Computed values

Crystal, Space group, Case, Functional, Remark, Share of the positron within 2 Å of the missing Ir1 [%]
MoIr₂, "Pnma, No. 62", vacancy: Ir1, "r²SCAN, with the LDA for the positron", may be too large, 92